Computed values

HSE06 hybrid DFT predicts that the (100) surface of CaNbBi2O8 in Cmmm, No. 65 (10.4 Å film) has an electron work function of 7.00 eV. SG4 predicts that the (10-10) surface of Sc2Hf3N4 in P-3m1 (11.0 Å film) has an electron work function of 3.57 eV. BEEF-vdW predicts that the (010) surface of Nb5Al in Cmmm, No. 65 (6.8 Å film) has an electron work function of 4.93 eV. r2SCAN+D3(BJ) predicts that the (10-10) surface of Ru5Rh in R32 (8.1 Å film) has an electron work function of 4.42 eV. HSE06 hybrid DFT gives the (100) surface of RuAl2 in Fddd, No. 70 (3.5 Å film) (remark: doubtful) an electron work function of 3.69 eV. GGA-PBEsol predicts that the (110) surface of Sc5Bi4Te in I4/m, No. 87 (13.2 Å film) has an electron work function of 3.97 eV. r2SCAN meta-GGA gives the (001) surface of Mg2YGa4 in C2/c (8.6 Å film) an electron work function of 3.87 eV. HSE06 hybrid DFT predicts that the (10-10) surface of ordered W0.5Mo0.5Ru3 in P-3m1, No. 164 (9.4 Å film) has an electron work function of 4.37 eV.